## reaction Ru(cymene)(chd)* → Ru(chd)* + cymene* on Ru(0001) precovered with 10.1 H per nm², 1.59 nm² cell, chd: 1,3-cyclohexadiene, cymene: p-cymene
RPBE//rev-vdW-DF2 results
remark: the search may have missed a lower arrangement of the layer; the path may rise further; only an estimate, as no saddle converged; the reactant is unbound in this method, so this means little
activation energy from the adsorbed reactant: 0.99 eV

## *Al(N(CH3)2)3Cl → *Al(N(CH3)2)2Cl + *N(CH3)2 on Al3Ta(110) (Al-terminated)
r2SCAN+rVV10//rev-vdW-DF2 results
remark: the same calculation in rev-vdW-DF2 missed its lab check; the barrier may be too low, as DFT didn't follow the whole path
activation energy from the adsorbed reactant: 0.31 eV

## the reaction NH2* → NH* + H* on Ir(211) precovered with 9.1 NH per nm², 1.09 nm² cell
rev-vdW-DF2 results
remark: this method missed its lab check on clean surfaces' barriers; the layer rearranges into a higher form than its reference, and a lower one may exist
activation energy from the adsorbed reactant: 1.17 eV
transition-state energy relative to the separately adsorbed products: 0.51 eV
ΔETS relative to the clean surface (gas-phase reference for both): 0.93 eV

## elementary step SiH2F2* + * → SiH2F* + F* on Mo(111)
r2SCAN+rVV10//rev-vdW-DF2 results
remark: the same calculation in rev-vdW-DF2 missed its lab check; it probably has a faster way to split
activation energy from the adsorbed reactant: 0.21 eV
apparent activation energy relative to the gas-phase reactant: -1.53 eV

## dissociation of adsorbed CH3C(CH2)CH3 into CH3C(CH2)CH2* and H* on Al-terminated RuAl(100)
RPBE//rev-vdW-DF2 results
activation energy from the adsorbed reactant: 1.09 eV
apparent activation energy relative to the gas-phase reactant: 1.08 eV

## cyclo[CH2CH2CH2CH2CH2CH2]* → cyclo[CH2CH2CH2CH2CH2CH]* + H* on Rh(211)
RPBE//rev-vdW-DF2 results
remark: the reactant is unbound in this method, so this means little
activation energy from the adsorbed reactant: 0.50 eV

## the reaction CHOH* → HCO* + H* on Ni/Si-terminated NiSi(111)
r2SCAN+rVV10//rev-vdW-DF2 results
remark: the same calculation in rev-vdW-DF2 missed its lab check
activation energy from the adsorbed reactant: 0.51 eV

## the reaction CFCOH* → CFCO* + H* on Cu(111)
rev-vdW-DF2 results
remark: this method missed its lab check
activation energy from the adsorbed reactant: 1.43 eV
apparent activation energy relative to the gas-phase reactant: -1.25 eV

## the reaction Ti(N(CH3)2)2(HCl)(NH2)* → Ti(N(CH3)2)2(NH2)* + HCl* on N/Ti-terminated TiN(100)
r2SCAN+rVV10//rev-vdW-DF2 results
remark: the same calculation in rev-vdW-DF2 missed its lab check; only an estimate, as no saddle converged; a reactant or product has no intact minimum; further bonds break past the saddle
activation energy from the adsorbed reactant: 0.30 eV

## reaction Ta((CH3)3CNH)(NH)* → Ta((CH3)3CNH)N* + H* on N-terminated ε-TaN(10-11)
optB88-vdW//rev-vdW-DF2 results
remark: the same calculation in rev-vdW-DF2 missed its lab check
activation energy from the adsorbed reactant: 0.87 eV

## dissociation of adsorbed Al(CH2CHCH2)I into adsorbed Al(CH2CHCH2) and I on the Al/Rh-terminated RhAl(110) surface
RPBE//rev-vdW-DF2 results
remark: DFT didn't follow the whole path
activation energy from the adsorbed reactant: 0.03 eV

## elementary step CH3C(C)CH* + * → CH3C(C)C* + H* on Ni(111)
rev-vdW-DF2 results
remark: this method missed its lab check
activation energy from the adsorbed reactant: 0.75 eV

## reaction Al(CH3CH(CH2)CH3)(dmap)* → Al(CH3CH(CH2)CH3)* + dmap* on Al/Ni-terminated NiAl(110), dmap: 1-dimethylamino-2-propoxide
optB88-vdW//rev-vdW-DF2 results
remark: the same calculation in rev-vdW-DF2 missed its lab check; the saddle has no imaginary mode on a rigid slab; a much lower path may exist; DFT didn't follow the whole path
activation energy from the adsorbed reactant: 1.41 eV

## the reaction SiCl3OCH(CH3)2* → SiCl2OCH(CH3)2* + Cl* on Si-terminated C49-TiSi2(021) (axes a < c < b)
optB88-vdW//rev-vdW-DF2 results
remark: the same calculation in rev-vdW-DF2 missed its lab check; the saddle is mainly another motion than the bond's breaking
activation energy from the adsorbed reactant: 0.66 eV
apparent activation energy relative to the gas-phase reactant: -0.04 eV

## elementary step *MoI3 → *MoI2 + *I on tetragonal-phase MoSi2(110) with mixed Mo/Si termination
optB88-vdW//rev-vdW-DF2 results
remark: the same calculation in rev-vdW-DF2 missed its lab check; the saddle has no imaginary mode on a rigid slab
activation energy from the adsorbed reactant: 0.57 eV

## the reaction SiHN(CH3)2* → N(CH3)2* + SiH* on Si-terminated Mo3Si(110)
optB88-vdW//rev-vdW-DF2 results
remark: the same calculation in rev-vdW-DF2 missed its lab check
activation energy from the adsorbed reactant: 0.66 eV